Relaxed structures from a DFT study of an adlayer of atomic H on Al/Cu-terminated η2-CuAl(001) (axes b < c < a)

They can include metastable forms and reference structures, such as a clean host or a free molecule. Learned potentials proposed many of the starting structures, and made any amorphous part.

A slab (Al60Cu55H25), relaxed in rev-vdW-DF2 with the first 80 atoms held:
140
Lattice="11.861 0 0 -5.7262 10.3872 0 0 0 27.5" pbc="T T F"
Al 3.222 1.439 6
Cu 5.719 1.651 6.026
Al -0.295 3.516 6
Cu 2.202 3.728 6.026
Al 8.048 5.594 6
Cu -1.315 5.806 6.026
Al 4.531 7.671 6
Cu 7.028 7.883 6.026
Al 1.013 9.749 6
Cu 3.511 9.961 6.026
Al 8.217 1.863 6.053
Al 4.699 3.94 6.053
Al 1.182 6.018 6.053
Al -2.335 8.095 6.053
Al 6.008 10.173 6.053
Cu 1.074 1.818 7.314
Cu 9.417 3.895 7.314
Cu 5.9 5.973 7.314
Cu 2.382 8.05 7.314
Cu -1.135 10.128 7.314
Cu 10.333 1.429 7.399
Cu 6.815 3.507 7.399
Cu 3.298 5.584 7.399
Cu -0.219 7.662 7.399
Cu -3.737 9.739 7.399
Al 5.745 1.694 8.638
Al 2.228 3.772 8.638
Al -1.29 5.849 8.638
Al 7.054 7.926 8.638
Al 3.536 10.004 8.638
Al 2.954 0.985 8.86
Al -0.563 3.063 8.86
Al 7.78 5.14 8.86
Al 4.263 7.217 8.86
Al 0.745 9.295 8.86
Al 0.163 0.276 9.083
Al 8.507 2.353 9.083
Al 4.989 4.431 9.083
Al 1.472 6.508 9.083
Al -2.046 8.586 9.083
Cu 7.436 0.541 10.321
Cu 3.919 2.618 10.321
Cu 0.401 4.696 10.321
Cu -3.116 6.773 10.321
Cu 5.227 8.851 10.321
Cu 4.834 0.152 10.406
Cu 1.317 2.229 10.406
Cu -2.201 4.307 10.406
Cu 6.143 6.384 10.406
Cu 2.625 8.462 10.406
Al 9.552 0.107 11.668
Cu 0.189 0.319 11.694
Al 2.686 0.531 11.72
Al 6.035 2.185 11.668
Cu 8.532 2.397 11.694
Al -0.832 2.608 11.72
Al 2.517 4.262 11.668
Cu 5.015 4.474 11.694
Al 7.512 4.686 11.72
Al -1 6.34 11.668
Cu 1.497 6.551 11.694
Al 3.995 6.763 11.72
Al -4.518 8.417 11.668
Cu -2.02 8.629 11.694
Al 0.477 8.841 11.72
Cu 7.404 0.486 12.982
Cu 3.886 2.564 12.982
Cu 0.369 4.641 12.982
Cu -3.148 6.718 12.982
Cu 5.195 8.796 12.982
Cu 4.802 0.097 13.067
Cu 1.284 2.175 13.067
Cu -2.233 4.252 13.067
Cu 6.111 6.33 13.067
Cu 2.593 8.407 13.067
Al 0.214 0.362 14.305
Al 8.557 2.44 14.305
Al 5.04 4.517 14.305
Al 1.523 6.595 14.305
Al -1.995 8.672 14.305
Al 5.76 1.766 14.542
Al 7.092 7.981 14.479
Al 2.254 3.786 14.558
Al -1.274 5.809 14.647
Al 3.523 10.02 14.566
Al 2.959 1.042 14.742
Al -0.524 3.096 14.745
Al 7.779 5.167 14.714
Al 4.315 7.232 14.673
Al 0.751 9.309 14.75
Cu -3.845 9.609 15.939
Cu 10.24 1.245 16.019
Cu 6.713 3.387 16.037
Cu 3.227 5.464 15.967
Cu -2.921 7.183 16.018
Cu 5.423 9.226 15.956
Cu 7.653 0.916 16.054
Cu 0.666 4.952 16.138
Cu -0.335 7.512 16.097
Cu 4.194 2.999 16.205
H 0.026 6.246 17.125
H 2.799 6.686 17.114
Cu -0.902 3.363 17.196
H 9.487 4.209 17.25
H 3.878 4.409 17.158
Cu 7.999 5.203 17.188
Cu 4.23 7.496 17.187
Cu 0.685 9.488 17.233
Cu 2.845 1.065 17.285
Al 6.847 7.694 17.366
H 10.685 1.726 17.531
H 1.689 4.671 17.493
Al -1.909 9.148 17.516
Al 0.339 0.452 17.585
Al 8.559 2.697 17.637
Al 5.84 1.55 17.688
H 1.468 1.973 17.689
H 4.026 2.12 17.679
H 5.499 6.468 17.669
Al 3.299 9.827 17.709
Al 5.597 4.664 17.866
Al 1.365 7.215 17.994
H -0.417 10.182 18.159
Al -2.261 6.537 18.398
H 1.64 8.989 18.441
H 3.885 8.309 18.503
H 3.119 0.083 18.55
Al 1.21 3.502 18.601
H -0.469 3.501 18.789
H 8.128 5.557 18.778
H 7.153 8.018 18.902
H -2.232 8.198 18.931
H 9.316 0.272 19.031
H 0.146 0.273 19.151
H 5.968 2.048 19.194
H 8.522 2.535 19.211
H -1.074 5.97 19.276
H 5.183 4.558 19.391
H 1.458 6.491 19.397
H 2.045 3.466 19.939

A slab (Al60Cu55H29), relaxed in rev-vdW-DF2 with the first 80 atoms held:
144
Lattice="11.861 0 0 -5.7262 10.3872 0 0 0 27.5" pbc="T T F"
Al 3.222 1.439 6
Cu 5.719 1.651 6.026
Al -0.295 3.516 6
Cu 2.202 3.728 6.026
Al 8.048 5.594 6
Cu -1.315 5.806 6.026
Al 4.531 7.671 6
Cu 7.028 7.883 6.026
Al 1.013 9.749 6
Cu 3.511 9.961 6.026
Al 8.217 1.863 6.053
Al 4.699 3.94 6.053
Al 1.182 6.018 6.053
Al -2.335 8.095 6.053
Al 6.008 10.173 6.053
Cu 1.074 1.818 7.314
Cu 9.417 3.895 7.314
Cu 5.9 5.973 7.314
Cu 2.382 8.05 7.314
Cu -1.135 10.128 7.314
Cu 10.333 1.429 7.399
Cu 6.815 3.507 7.399
Cu 3.298 5.584 7.399
Cu -0.219 7.662 7.399
Cu -3.737 9.739 7.399
Al 5.745 1.694 8.638
Al 2.228 3.772 8.638
Al -1.29 5.849 8.638
Al 7.054 7.926 8.638
Al 3.536 10.004 8.638
Al 2.954 0.985 8.86
Al -0.563 3.063 8.86
Al 7.78 5.14 8.86
Al 4.263 7.217 8.86
Al 0.745 9.295 8.86
Al 0.163 0.276 9.083
Al 8.507 2.353 9.083
Al 4.989 4.431 9.083
Al 1.472 6.508 9.083
Al -2.046 8.586 9.083
Cu 7.436 0.541 10.321
Cu 3.919 2.618 10.321
Cu 0.401 4.696 10.321
Cu -3.116 6.773 10.321
Cu 5.227 8.851 10.321
Cu 4.834 0.152 10.406
Cu 1.317 2.229 10.406
Cu -2.201 4.307 10.406
Cu 6.143 6.384 10.406
Cu 2.625 8.462 10.406
Al 9.552 0.107 11.668
Cu 0.189 0.319 11.694
Al 2.686 0.531 11.72
Al 6.035 2.185 11.668
Cu 8.532 2.397 11.694
Al -0.832 2.608 11.72
Al 2.517 4.262 11.668
Cu 5.015 4.474 11.694
Al 7.512 4.686 11.72
Al -1 6.34 11.668
Cu 1.497 6.551 11.694
Al 3.995 6.763 11.72
Al -4.518 8.417 11.668
Cu -2.02 8.629 11.694
Al 0.477 8.841 11.72
Cu 7.404 0.486 12.982
Cu 3.886 2.564 12.982
Cu 0.369 4.641 12.982
Cu -3.148 6.718 12.982
Cu 5.195 8.796 12.982
Cu 4.802 0.097 13.067
Cu 1.284 2.175 13.067
Cu -2.233 4.252 13.067
Cu 6.111 6.33 13.067
Cu 2.593 8.407 13.067
Al 0.214 0.362 14.305
Al 8.557 2.44 14.305
Al 5.04 4.517 14.305
Al 1.523 6.595 14.305
Al -1.995 8.672 14.305
Al 2.28 3.811 14.482
Al -1.252 5.88 14.506
Al 7.065 7.931 14.492
Al 5.74 1.727 14.604
Al 3.491 10.022 14.647
Al -0.521 3.054 14.747
Al 7.8 5.158 14.748
Al 0.765 9.356 14.75
Al 2.992 0.999 14.754
Al 4.272 7.242 14.755
Cu -3.849 9.587 15.94
Cu 6.583 3.467 16.011
Cu 0.61 5.01 15.959
Cu 3.233 5.456 15.992
Cu -2.884 7.06 15.978
Cu -0.266 7.494 15.956
Cu 5.465 9.114 16.044
Cu 10.337 1.181 16.114
Cu 4.035 2.942 16.115
Cu 7.638 1.088 16.206
H -3.177 8.407 17.012
H 6.442 4.671 17.124
H 1.864 5.279 17.089
H -1.407 10.057 17.128
H 8.921 1.696 17.212
H 2.783 2.42 17.195
H 2.18 8.892 17.23
H 6.485 0.567 17.348
Cu -0.257 3.13 17.3
H -0.383 1.505 17.392
Cu 7.926 5.311 17.409
Al -1.391 5.51 17.427
Al 1.898 7.2 17.44
Cu 4.506 7.156 17.354
H -0.285 7.695 17.548
Cu 3.222 0.838 17.606
H -1.755 3.732 17.582
Al 6.994 7.733 17.55
Al 2.02 3.763 17.948
Al 4.717 4.696 17.865
Al 3.979 9.524 18.029
Al -5.176 10.376 17.983
Al 5.793 2.124 18.052
Al -0.965 9.053 18.392
Cu 1.527 9.918 18.375
Al 8.728 2.913 18.524
H 5.216 6.218 18.497
H 7.543 6.462 18.518
H 1.912 0.767 18.671
H 0.594 3.208 18.721
H 3.878 7.906 18.674
H 4.504 1.327 18.794
H 8.227 4.516 18.8
H -4.753 8.845 18.837
H 1.511 6.712 18.912
H 7.136 2.328 19.048
H 5.294 3.624 19.001
H 3.111 4.361 19.024
H -1.107 5.861 18.953
H 5.316 10.216 19.004
H 2.922 10.214 19.184
H -2.117 8.522 19.347
H 0.372 9.468 19.395
H 9.58 2.375 19.755

A slab (Al60Cu55H29), relaxed in rev-vdW-DF2 with the first 80 atoms held:
144
Lattice="11.861 0 0 -5.7262 10.3872 0 0 0 27.5" pbc="T T F"
Al 3.222 1.439 6
Cu 5.719 1.651 6.026
Al -0.295 3.516 6
Cu 2.202 3.728 6.026
Al 8.048 5.594 6
Cu -1.315 5.806 6.026
Al 4.531 7.671 6
Cu 7.028 7.883 6.026
Al 1.013 9.749 6
Cu 3.511 9.961 6.026
Al 8.217 1.863 6.053
Al 4.699 3.94 6.053
Al 1.182 6.018 6.053
Al -2.335 8.095 6.053
Al 6.008 10.173 6.053
Cu 1.074 1.818 7.314
Cu 9.417 3.895 7.314
Cu 5.9 5.973 7.314
Cu 2.382 8.05 7.314
Cu -1.135 10.128 7.314
Cu 10.333 1.429 7.399
Cu 6.815 3.507 7.399
Cu 3.298 5.584 7.399
Cu -0.219 7.662 7.399
Cu -3.737 9.739 7.399
Al 5.745 1.694 8.638
Al 2.228 3.772 8.638
Al -1.29 5.849 8.638
Al 7.054 7.926 8.638
Al 3.536 10.004 8.638
Al 2.954 0.985 8.86
Al -0.563 3.063 8.86
Al 7.78 5.14 8.86
Al 4.263 7.217 8.86
Al 0.745 9.295 8.86
Al 0.163 0.276 9.083
Al 8.507 2.353 9.083
Al 4.989 4.431 9.083
Al 1.472 6.508 9.083
Al -2.046 8.586 9.083
Cu 7.436 0.541 10.321
Cu 3.919 2.618 10.321
Cu 0.401 4.696 10.321
Cu -3.116 6.773 10.321
Cu 5.227 8.851 10.321
Cu 4.834 0.152 10.406
Cu 1.317 2.229 10.406
Cu -2.201 4.307 10.406
Cu 6.143 6.384 10.406
Cu 2.625 8.462 10.406
Al 9.552 0.107 11.668
Cu 0.189 0.319 11.694
Al 2.686 0.531 11.72
Al 6.035 2.185 11.668
Cu 8.532 2.397 11.694
Al -0.832 2.608 11.72
Al 2.517 4.262 11.668
Cu 5.015 4.474 11.694
Al 7.512 4.686 11.72
Al -1 6.34 11.668
Cu 1.497 6.551 11.694
Al 3.995 6.763 11.72
Al -4.518 8.417 11.668
Cu -2.02 8.629 11.694
Al 0.477 8.841 11.72
Cu 7.404 0.486 12.982
Cu 3.886 2.564 12.982
Cu 0.369 4.641 12.982
Cu -3.148 6.718 12.982
Cu 5.195 8.796 12.982
Cu 4.802 0.097 13.067
Cu 1.284 2.175 13.067
Cu -2.233 4.252 13.067
Cu 6.111 6.33 13.067
Cu 2.593 8.407 13.067
Al 0.214 0.362 14.305
Al 8.557 2.44 14.305
Al 5.04 4.517 14.305
Al 1.523 6.595 14.305
Al -1.995 8.672 14.305
Al 2.289 3.782 14.516
Al -1.261 5.878 14.495
Al 7.066 7.932 14.487
Al 5.763 1.727 14.59
Al 7.763 5.188 14.726
Al 4.284 7.23 14.739
Al 3.502 10.044 14.654
Al 2.997 1.01 14.776
Al -0.546 3.081 14.77
Al 0.772 9.379 14.777
Cu 0.643 5.047 15.919
Cu -0.256 7.502 15.899
Cu -3.863 9.572 15.911
Cu 6.638 3.465 15.974
Cu 3.256 5.417 15.96
Cu -2.89 7.097 16.001
Cu 5.433 9.125 16.026
Cu 7.649 1.018 16.196
Cu 10.297 1.262 16.184
Cu 4.136 2.926 16.181
H -2.356 5.873 17.05
H -3.19 8.459 17.026
Cu 2.837 0.972 17.324
H 8.998 1.893 17.306
Al 1.889 6.992 17.288
Cu 4.482 7.165 17.342
H 2.078 8.685 17.282
H 6.54 0.677 17.438
H -0.389 1.625 17.392
Cu -0.205 3.269 17.354
H 6.77 4.218 17.392
H -0.502 7.785 17.45
Cu 8.01 5.285 17.466
Al 6.975 7.743 17.55
Al 2.148 3.76 17.583
H 3.455 2.436 17.74
H -1.643 10.254 17.688
Al 0.477 0.033 17.92
Al -0.678 5.978 17.908
Al 4.564 4.743 17.983
Al 3.963 9.515 18.036
Al 6.122 2.365 18.164
H -1.318 4.001 18.216
Cu 1.482 9.834 18.301
H 5.332 6.221 18.375
H 7.526 6.48 18.516
H 1.799 0.855 18.621
H 0.9 3.189 18.591
Al 9.16 2.966 18.729
H 1.17 6.394 18.655
H 3.929 7.901 18.708
H 8.483 4.521 18.848
H -4.794 8.891 18.802
H 3.061 4.454 18.892
H 5.274 10.24 18.989
H 7.444 2.461 19.128
H 5.355 3.763 19.08
H 2.86 10.174 19.137
Al -1.002 10.278 19.22
H 5.187 1.52 19.339
H -1.191 6.199 19.396
H 0.418 9.348 19.403
H 9.758 2.233 20.008
H -1.931 9.941 20.458

A slab (Al60Cu55H29), relaxed in rev-vdW-DF2 with the first 80 atoms held:
144
Lattice="11.861 0 0 -5.7262 10.3872 0 0 0 27.5" pbc="T T F"
Al 3.222 1.439 6
Cu 5.719 1.651 6.026
Al -0.295 3.516 6
Cu 2.202 3.728 6.026
Al 8.048 5.594 6
Cu -1.315 5.806 6.026
Al 4.531 7.671 6
Cu 7.028 7.883 6.026
Al 1.013 9.749 6
Cu 3.511 9.961 6.026
Al 8.217 1.863 6.053
Al 4.699 3.94 6.053
Al 1.182 6.018 6.053
Al -2.335 8.095 6.053
Al 6.008 10.173 6.053
Cu 1.074 1.818 7.314
Cu 9.417 3.895 7.314
Cu 5.9 5.973 7.314
Cu 2.382 8.05 7.314
Cu -1.135 10.128 7.314
Cu 10.333 1.429 7.399
Cu 6.815 3.507 7.399
Cu 3.298 5.584 7.399
Cu -0.219 7.662 7.399
Cu -3.737 9.739 7.399
Al 5.745 1.694 8.638
Al 2.228 3.772 8.638
Al -1.29 5.849 8.638
Al 7.054 7.926 8.638
Al 3.536 10.004 8.638
Al 2.954 0.985 8.86
Al -0.563 3.063 8.86
Al 7.78 5.14 8.86
Al 4.263 7.217 8.86
Al 0.745 9.295 8.86
Al 0.163 0.276 9.083
Al 8.507 2.353 9.083
Al 4.989 4.431 9.083
Al 1.472 6.508 9.083
Al -2.046 8.586 9.083
Cu 7.436 0.541 10.321
Cu 3.919 2.618 10.321
Cu 0.401 4.696 10.321
Cu -3.116 6.773 10.321
Cu 5.227 8.851 10.321
Cu 4.834 0.152 10.406
Cu 1.317 2.229 10.406
Cu -2.201 4.307 10.406
Cu 6.143 6.384 10.406
Cu 2.625 8.462 10.406
Al 9.552 0.107 11.668
Cu 0.189 0.319 11.694
Al 2.686 0.531 11.72
Al 6.035 2.185 11.668
Cu 8.532 2.397 11.694
Al -0.832 2.608 11.72
Al 2.517 4.262 11.668
Cu 5.015 4.474 11.694
Al 7.512 4.686 11.72
Al -1 6.34 11.668
Cu 1.497 6.551 11.694
Al 3.995 6.763 11.72
Al -4.518 8.417 11.668
Cu -2.02 8.629 11.694
Al 0.477 8.841 11.72
Cu 7.404 0.486 12.982
Cu 3.886 2.564 12.982
Cu 0.369 4.641 12.982
Cu -3.148 6.718 12.982
Cu 5.195 8.796 12.982
Cu 4.802 0.097 13.067
Cu 1.284 2.175 13.067
Cu -2.233 4.252 13.067
Cu 6.111 6.33 13.067
Cu 2.593 8.407 13.067
Al 0.214 0.362 14.305
Al 8.557 2.44 14.305
Al 5.04 4.517 14.305
Al 1.523 6.595 14.305
Al -1.995 8.672 14.305
Al 7.104 7.965 14.45
Al 2.272 3.812 14.503
Al -1.248 5.876 14.507
Al 5.745 1.719 14.602
Al 3.48 10.004 14.635
Al -0.507 3.065 14.729
Al 7.798 5.181 14.739
Al 4.247 7.245 14.727
Al 2.996 1.02 14.761
Al 0.747 9.364 14.756
Cu -3.877 9.631 15.948
Cu 10.263 1.201 16.037
Cu 0.64 5.032 16.02
Cu 3.243 5.471 15.993
Cu -2.919 7.047 15.991
Cu -0.316 7.5 15.963
Cu 5.47 9.12 16.025
Cu 4.077 2.956 16.089
Cu 6.689 3.432 16.063
Cu 7.663 1.033 16.225
H 6.407 4.95 16.863
H 5.899 7.65 16.921
H -3.147 8.446 16.987
H 1.944 5.138 17.136
H -0.453 1.559 17.237
H -1.591 10.106 17.153
H 6.342 0.518 17.252
H 2.71 2.629 17.254
Cu -0.415 3.176 17.268
H -1.923 3.8 17.297
H 2.057 8.882 17.285
Al -1.443 5.532 17.425
Al 1.807 7.175 17.398
Cu 4.394 7.212 17.461
Cu 3.093 1.001 17.593
Cu 7.855 5.364 17.553
H -0.316 7.728 17.554
Al 4.873 4.768 17.717
Al 0.464 0.127 17.913
Al 7.344 7.802 17.902
Al 3.792 9.79 17.94
Al 5.676 2.107 18.05
Al 8.448 2.812 18.056
Al 1.781 3.724 18.219
Al -1.079 9.072 18.345
Cu 1.381 10.031 18.401
H 1.805 0.885 18.672
H 4.892 6.199 18.666
H 4.037 8.223 18.657
H 4.352 1.38 18.8
H 0.229 3.189 18.773
H 8.192 4.366 18.772
H 7.451 6.384 18.806
H 10.951 0.002 18.914
H 5.169 3.675 18.931
H 1.524 6.747 18.911
H -1.153 5.857 18.958
H -4.838 9.014 18.974
H 9.41 2.1 19.113
H 6.981 2.277 19.073
H -2.291 8.462 19.207
H 2.754 10.138 19.276
H 2.696 4.211 19.427
H 0.212 9.502 19.392

A slab (Al60Cu55H29), relaxed in rev-vdW-DF2 with the first 80 atoms held:
144
Lattice="11.861 0 0 -5.7262 10.3872 0 0 0 27.5" pbc="T T F"
Al 3.222 1.439 6
Cu 5.719 1.651 6.026
Al -0.295 3.516 6
Cu 2.202 3.728 6.026
Al 8.048 5.594 6
Cu -1.315 5.806 6.026
Al 4.531 7.671 6
Cu 7.028 7.883 6.026
Al 1.013 9.749 6
Cu 3.511 9.961 6.026
Al 8.217 1.863 6.053
Al 4.699 3.94 6.053
Al 1.182 6.018 6.053
Al -2.335 8.095 6.053
Al 6.008 10.173 6.053
Cu 1.074 1.818 7.314
Cu 9.417 3.895 7.314
Cu 5.9 5.973 7.314
Cu 2.382 8.05 7.314
Cu -1.135 10.128 7.314
Cu 10.333 1.429 7.399
Cu 6.815 3.507 7.399
Cu 3.298 5.584 7.399
Cu -0.219 7.662 7.399
Cu -3.737 9.739 7.399
Al 5.745 1.694 8.638
Al 2.228 3.772 8.638
Al -1.29 5.849 8.638
Al 7.054 7.926 8.638
Al 3.536 10.004 8.638
Al 2.954 0.985 8.86
Al -0.563 3.063 8.86
Al 7.78 5.14 8.86
Al 4.263 7.217 8.86
Al 0.745 9.295 8.86
Al 0.163 0.276 9.083
Al 8.507 2.353 9.083
Al 4.989 4.431 9.083
Al 1.472 6.508 9.083
Al -2.046 8.586 9.083
Cu 7.436 0.541 10.321
Cu 3.919 2.618 10.321
Cu 0.401 4.696 10.321
Cu -3.116 6.773 10.321
Cu 5.227 8.851 10.321
Cu 4.834 0.152 10.406
Cu 1.317 2.229 10.406
Cu -2.201 4.307 10.406
Cu 6.143 6.384 10.406
Cu 2.625 8.462 10.406
Al 9.552 0.107 11.668
Cu 0.189 0.319 11.694
Al 2.686 0.531 11.72
Al 6.035 2.185 11.668
Cu 8.532 2.397 11.694
Al -0.832 2.608 11.72
Al 2.517 4.262 11.668
Cu 5.015 4.474 11.694
Al 7.512 4.686 11.72
Al -1 6.34 11.668
Cu 1.497 6.551 11.694
Al 3.995 6.763 11.72
Al -4.518 8.417 11.668
Cu -2.02 8.629 11.694
Al 0.477 8.841 11.72
Cu 7.404 0.486 12.982
Cu 3.886 2.564 12.982
Cu 0.369 4.641 12.982
Cu -3.148 6.718 12.982
Cu 5.195 8.796 12.982
Cu 4.802 0.097 13.067
Cu 1.284 2.175 13.067
Cu -2.233 4.252 13.067
Cu 6.111 6.33 13.067
Cu 2.593 8.407 13.067
Al 0.214 0.362 14.305
Al 8.557 2.44 14.305
Al 5.04 4.517 14.305
Al 1.523 6.595 14.305
Al -1.995 8.672 14.305
Al 2.262 3.813 14.527
Al -1.245 5.89 14.511
Al 7.067 7.918 14.475
Al 5.762 1.723 14.569
Al 2.961 1.002 14.713
Al 7.773 5.141 14.738
Al 4.284 7.218 14.738
Al 0.784 9.341 14.742
Al 3.518 10.028 14.654
Al -0.547 3.094 14.771
Cu -3.842 9.55 15.883
Cu 6.587 3.42 16.011
Cu 3.242 5.435 15.988
Cu -2.874 7.039 15.97
Cu -0.341 7.563 16.02
Cu 5.487 9.099 16.016
Cu 4.088 2.926 16.079
Cu 0.679 5.118 16.051
Cu 7.651 1.015 16.158
Cu 10.352 1.217 16.151
H -3.147 8.415 16.982
H 0.3 6.358 17.131
H 1.962 8.454 17.095
H 4.25 0.115 17.203
Cu 2.832 0.989 17.237
H 9.021 1.844 17.268
Cu -0.123 3.16 17.276
Cu 7.931 5.288 17.322
Cu 4.637 7.091 17.31
H -0.812 8.352 17.342
H 6.627 0.493 17.358
H 6.645 4.274 17.398
H -0.397 1.553 17.457
Al 2.223 3.764 17.635
Al -1.429 5.522 17.613
Al 7.075 7.723 17.558
H 3.474 2.413 17.68
Al 2.152 6.888 17.719
Al 0.562 0.009 17.913
Al 4.749 4.617 17.89
Al 4.111 9.461 18
Al 6.024 2.117 18.171
H -1.289 3.809 18.174
Cu 1.647 9.643 18.163
H 5.3 6.122 18.459
H 7.552 6.398 18.502
H 1.906 0.818 18.599
H 0.921 3.179 18.56
H 8.554 4.478 18.608
H 3.897 7.8 18.608
Al -0.916 9.686 18.567
Al 9.035 2.838 18.684
H -4.68 8.874 18.796
H 3.212 4.374 18.87
H 5.321 3.536 19.044
H 2.942 10.136 19.022
H 5.366 10.155 19.012
H 7.387 2.394 19.096
H -1.25 6.154 19.06
H 5.165 1.106 19.166
H 1.657 6.431 19.162
H 0.593 9.277 19.308
H -2.032 9.2 19.589
H 9.75 2.291 19.994
